When Ti₂TaVGe₂ (P4̄m2) is calculated with TPSS (remark: doubtful: it includes the strain energy of another functional's geometry), the E_form is -0.6 eV/atom.

When Zn4SeSPo2 (I-4) is calculated with HSEsol (remark: without LO-TO splitting), the highest phonon wavenumber at q = 0 (without LO–TO splitting) is 292 1/cm.

We ran GGA-PBEsol on Sc₃Al (Pm3̄m) and found that its ρ(300 K) is 40 μΩ·cm.

We ran r²SCAN on LiCa₂PSe (P4/mmm) (remark: without LO-TO splitting) and found that its highest phonon wavenumber at q = 0 (without LO–TO splitting) is 712 1/cm.

When AlB₃N₃As (Pm) is calculated with r²SCAN, the average volume per atom is 10 Å³ per atom.

We ran DFT-LDA on AlB2As3 (I-4m2) and found that its computed minimum direct band gap is 0.635 eV.

We ran r2SCAN+D3(BJ)-ATM on InBiV₂O₈ (I4̄m2) and found that its computed band gap is 2.5 eV.

When Ti2ZrC (P63/mmc) is calculated with HSE, the incompressibility is 135 GPa.